[transition-state theory on r²SCAN+rVV10] a-SiO2 with a surface OH coverage of 4.1 per nm², reaction O-H* + HfCp(NMe2)3 → O-Hf(C5H5)(NMe2)2* + HNMe2 (HfCp(NMe2)3 = (cyclopentadienyl)tris(dimethylamido)hafnium) at a full inhibitor layer of pivalic acid (bound by tBuCOOH + OH* → C5H9O2* + H2O; 2.8 per nm²), 1.45 nm² slab cell, gas phase at 10 Pa (remark: not checked against measurements; a spectator ligand has slipped on or left its metal; one patch of a glass that a learned potential made; the slab has a lower form; with estimated vibrations): log10 of the net rate per site in s⁻¹, ignoring competing reactions (150 °C) = -13.7, log10 of the net rate per site in s⁻¹, ignoring competing reactions (250 °C) = -12.3, log10 of the net rate per site in s⁻¹, ignoring competing reactions (350 °C) = -11.3